With rev-vdW-DF2//r2SCAN+rVV10, we obtain for the etch step *Al + *OH + HF(g) + H2O(g) → *Al-F + H2O(g) + H2O(g) (HF turning OH into H2O, with H2O as the proton's relay) on OH-terminated a-Al2O3, 7.2 OH/nm² (1.11 nm² slab cell) (remark: not checked against measurements; one patch of a glass that a learned potential made; the surface is metastable, as it has a lower form) a co-adsorption energy of both molecules before reaction (negative if bound) of -1.51 eV, a reaction energy (from the separated reactants to the separated products) of -0.49 eV, a reaction energy (from the separated reactants to the separated products, at the best site found) of -0.68 eV and a reaction energy (from the separated reactants to the adsorbed products, before desorption) of -1.42 eV.

Calculations on a Ga atom (bonded to 4 O; 3.95 Å from the defect) at interstitial H (charge -1; as a hydroxyl; nearest metals Ga at 2.4 Å, Zn at 2.5 Å, In at 2.5 Å, Zn at 3.0 Å and In at 3.0 Å) in amorphous InGaZnO4 of low density (4.75 g/cm³) with LAK on r2SCAN geometries (remark: such values missed their lab check; a learned potential made the glass; it may ionize in a larger cell; metals trap two of the electrons, and in HSE06 such forms are almost never as stable as charge +1) yield a quadrupole coupling C_Q of ⁷¹Ga of 28.1 MHz.

With ωB97M(2) with measured sublimation enthalpies, we obtain for the reaction Ir(CH2CHCHCH2)Cp(g) + 2 HCHO(g) → Ir(s) + 9/2 C2H2(g) + 2 CO(g) + 3 H2(g) (remark: the same calculation in ωB97M-V missed its lab check) a reaction enthalpy at 298 K of 8.91 eV.

Calculations on the second intermediate in the aqueous cleavage of the Si-N bond of Si(OSiH3)(NH2)2-NHSiH3 (a cluster model of silicon oxynitride) by H3PO4 (3 further explicit waters, etchant at 1 mol/L, associative path; at this point: adduct) with B3LYP-D4/C-PCM yield a Si-N distance (bond to the leaving group) of 1.717 Å.

With PBE0-D3(BJ)//ωB97X-D3(BJ), we obtain for the gas-phase dissociative electron attachment e⁻ + SiCl3(OtBu) → SiCl2(OtBu)⁻ + Cl (remark: not checked against measurements) a thermochemical threshold energy at 0 K of 2.38 eV.

Calculations on CH3CH2O(ads) → CH3CHO(ads) + H(ads) on the W(110) surface with rev-vdW-DF2 (remark: this method missed its lab check) yield an activation barrier from the adsorbed reactant of 0.82 eV.

Calculations on BH2Cl* on Ni(111) with detailed balance with unit sticking on rev-vdW-DF2 (remark: this method missed its lab check on binding energies) yield a log10 of the desorption rate constant in s⁻¹ (200 °C) of -2.9, a log10 of the desorption rate constant in s⁻¹ (300 °C) of 0.6 and a log10 of the desorption rate constant in s⁻¹ (400 °C) of 3.0.

With scalar-relativistic LDA, we obtain for the Li–B pair (neutral atoms, isolated) (lowest state found, classical two-body scattering using the repulsive portion of V(R), COM collision energy) (remark: not checked against measurements) a momentum-transfer cross section (at 100 eV) of 0.716 Å², a momentum-transfer cross section (at 300 eV) of 0.299 Å², a momentum-transfer cross section (at 1000 eV) of 0.0861 Å² and a momentum-transfer cross section (at 3000 eV) of 0.0208 Å².